Simulation summary

| Formula | Space group | System | Method | Remark | Result |
|---|---|---|---|---|---|
| wurtzite aluminum nitride | - | complex formed by Li replacing Al and O replacing N (Li_Al–O_N), net charge +1, S = 1 spin state, roughly Cs-symmetric | DD-PBE0 on HSE06 geometries | - | net spin on all the Al atoms 0.01 electrons; net spin on all the Li atoms 0.08 electrons; net spin on all the N atoms 1.91 electrons; net spin on all the O atoms 0.00 electrons |
| sapphire (alumina) | - | complex formed by C replacing O and Ge replacing Al (C_O–Ge_Al), q = +1, S = 1, approximate C1 symmetry | HSE06 | - | net spin on all the Al atoms 0.16 electrons; net spin on all the C atoms 1.44 electrons; net spin on all the Ge atoms 0.01 electrons; net spin on all the O atoms 0.39 electrons |
| HZO | #7 | complex formed by Al replacing Hf and Y replacing Hf (Al_Hf–Y_Hf), polar orthorhombic polymorph, (001) planes occupied alternately by hafnium and zirconium, defect with net charge -1, electron spin 1/2 and symmetry close to C1 | DD-PBE0 on HSE06 geometries | this charge is never the stable one | net spin on all the Al atoms -0.01 electrons; net spin on all the Hf atoms 0.00 electrons; net spin on all the O atoms 1.02 electrons; net spin on all the Y atoms 0.00 electrons; net spin on all the Zr atoms -0.01 electrons |
| baddeleyite-type hafnium oxide | - | complex formed by Al replacing Hf and a Cu interstitial (Al_Hf–Cu_i), spin-1/2 center with charge +1 and roughly C1 symmetry | DD-PBE0 on HSE06 geometries | - | net spin on all the Al atoms 0.00 electrons; net spin on all the Cu atoms 0.65 electrons; net spin on all the Hf atoms -0.01 electrons; net spin on all the O atoms 0.35 electrons |